Simulation summary

Task: estimate the N12 result for Nb<sub>3</sub>WCo<sub>2</sub>Si<sub>4</sub> [C2].
Answer: volume per atom 14 Å³ per atom

Task: estimate the HSE06 hybrid DFT result for YLuIn<sub>2</sub>O<sub>6</sub> [P-3m1].
Answer: volume per atom 14 Å³ per atom

Task: estimate the MACE-MPA-0 (machine-learned potential) result for Ru<sub>6</sub>Cd<sub>5</sub>P [Immm].
Answer: volume per atom 17 Å³ per atom

Q: What does DFT (PBEsol) give for NbAg3 [P4/nmm]?
A: The volume per atom is 17 Å³ per atom.